Simulation summary

* CaLa$_{3}$Pt$_{2}$Si$_{2}$ (Pm): PET-OMAD-S (machine-learned potential) shear modulus (Hill average) 22.98 GPa, Young's modulus (Hill average) 62.49 GPa, highest zone-centre vibration of the computed cell 314.3 cm⁻¹, energy of mixing from Ca2PtSi and La2PtSi in the P21/m structure -16.90 meV/atom, Poisson's ratio (Hill average) 0.359, longitudinal speed of sound in a polycrystal 3.717 km/s
* Ca2Zn7Ga (P-4m2): r2SCAN formation energy -0.28 eV/atom
* Ag$_{3}$Mg$_{4}$Rh$_{2}$(10$\bar{1}$0) (P$\bar{3}$m1), film 7.7 angstroms in thickness: optB86b-vdW density of states within about 0.2 eV of the Fermi level 0.435 states/eV per atom
* Co$_{3}$NiTi$_{4}$ (Amm2): r2SCAN volume 13.2 Å³/atom
* Ti8C3P2N3 (P-3m1), S substituting for P, 16.7% S: r2SCAN lattice constant a 3.098 Å, lattice constant c 21.22 Å, mean distance from the doped site to its 6 nearest neighbours 2.497 Å, change in volume per atom -0.038 %
* InPd$_{3}$Sn$_{4}$Sr$_{2}$ (P$\bar{4}$m2), neutral Pd$_\text{Sn}$ defect (site 3 of 3), 30-atom cell, chemical potentials of the pure elements: SevenNet-l3i5 (machine-learned potential) formation energy 0.21 eV
* Cr$_{2}$NZn (Cmcm): r2SCAN density of states within about 0.4 eV of the Fermi level 0.853 states/eV per atom
* Cd$_{2}$HgSe$_{3}$ (R3), neutral Vac$_\text{Cd}$ defect (site 2 of 2), supercell of 24 atoms: AM05 (remark: doubtful: the moment doesn't fit the electron count, so bands are partly filled on this k-mesh) net spin moment of the cell 0.919 μB, largest spin moment on one atom 0.103 μB
* IrNi$_{2}$PdSi$_{2}$ (P4mm), neutral Pd$_\text{Ir}$ defect, supercell of 24 atoms: r2SCAN mean outward shift of the defect site's first shell of neighbours 0.008 Å, largest shift of a host atom 0.047 Å
* OZr$_{2}$(110) (Pnnm), film 11.4 angstroms in thickness: PBEsol work function 3.44 eV
* Pd2Se3 (Cmcm), sheet, 2 layers: r2SCAN+D3(BJ) theoretical band gap 0.41 eV
* HfLa$_{2}$Pt$_{2}$Zr (C2/c), neutral Pt$_\text{Hf}$ defect, supercell of 24 atoms: MVS density of states within about 0.4 eV of the Fermi level 0.918 states/eV per atom